First-principles data

According to DFT-PBEsol, an InIrNb(101̄0) slab [P6̄2m] (thickness t = 20.0 Å) has an E_vac − EF of 4.48 eV. According to DFT-PBEsol, a Co₂Ge₃O₈(100) slab [C2/m] (thickness t = 14.3 Å) has an E_vac − EF of 4.77 eV. According to DFT-PBEsol, a Pd₈SbSe₂(100) slab [C2/m] (thickness t = 20.9 Å) has an E_vac − EF of 4.78 eV. According to rev-vdW-DF2, a RuMo₅Nb₆(001) slab [Immm] (thickness t = 6.8 Å) has an E_vac − EF of 5.05 eV. At the optPBE-vdW level, the (10-10) surface of Hf2Co3Ge [P63/mmc] (4.3 Å film) shows an E_vac − EF of 4.13 eV. According to DFT-HSE06, a W₂NbZrN₄(112̄0) slab [P6̄m2] (thickness t = 4.4 Å) has an E_vac − EF of 3.80 eV. According to vdW-DF3-opt1, a Zn₂CaSr₃(110) slab [P4/mmm] (thickness t = 5.5 Å) has an E_vac − EF of 2.80 eV. At the r2SCAN+SOC level, a PtCuSb(110) slab [F4̄3m] (thickness t = 10.7 Å) shows an E_vac − EF of 4.81 eV. At the rVV10 level, an atomically thin sheet of MoNbSe₃Te [Pmn2₁] (3-layer-thick film) (remark: doubtful) shows an E_vac − EF of 5.57 eV. According to DFT-PBEsol, a GaInLa₂(110) slab [P4/mmm] (thickness t = 5.4 Å) has an E_vac − EF of 2.89 eV. At the DFT-PBEsol level, an Al₂CoTi(112̄0) slab [R3m] (thickness t = 7.1 Å) shows an E_vac − EF of 3.88 eV. Experimentally, Al (Fm-3m) has a work function of 4.2 eV (average value). At the DFT-HSE06 level, a hcp aluminium(101̄1) slab [P6₃/mmc] (thickness t = 15.3 Å) shows an E_vac − EF of 4.23 eV. According to DFT (LDA), the (100) surface of CoAlGe [P4/nmm] (7.8 Å film) (remark: doubtful: the differences between the cells may be largely numerical noise or rounding) has an E_vac − EF of 4.77 eV. According to DFT-HSE06, a (001) slab of IrLaGe (≈10-Å-thick layer, indices in the ordered crystal's lattice basis) (remark: doubtful: this k-mesh is coarse for a metal) has an E_vac − EF of 3.51 eV. At the vdW-DF3-opt1 level, a NbScP(010) slab [Pnma] (thickness t = 7.1 Å) shows an E_vac − EF of 3.81 eV. At the DFT-HSE06 level, a SnIn₂Au₄Sb(100) slab [I4/mmm] (thickness t = 8.4 Å) (remark: doubtful) shows an E_vac − EF of 4.34 eV. At the DFT-HSE06 level, a Sc₅Sb₄S(110) slab [I4/mmm] (thickness t = 11.4 Å) shows an E_vac − EF of 3.92 eV. At the DFT (LDA) level, an Al₂CuAg₂(010) slab [Imm2] (thickness t = 3.8 Å) shows an E_vac − EF of 4.36 eV. According to DFT-HSE06, a Mo₄W₅(101) slab [I4/mmm] (thickness t = 11.9 Å) has an E_vac − EF of 3.93 eV. According to DFT-r2SCAN, a RuYSi(100) slab [P4/nmm] (thickness t = 14.6 Å) has an E_vac − EF of 3.72 eV. At the DFT-HSE06 level, a (100) film of PdZrSb2 (about 8 Å thick (on the ordered crystal's own axes)) shows an E_vac − EF of 4.41 eV. At the DFT-PBEsol level, a (101̄0) slab of Zr₈NO₂ (about 12 Å thick, orientation given in the ordered crystal's axes, with selenium in place of the outermost oxygen) shows an E_vac − EF of 3.47 eV. According to DFT-HSE06, the (110) surface of IrPdSi2 [Pmc21] (9.0 Å film) has an E_vac − EF of 4.50 eV. At the r2SCAN+SOC level, an Al₄Sc₅La(110) slab [P4/mmm] (thickness t = 9.5 Å) shows an E_vac − EF of 3.43 eV.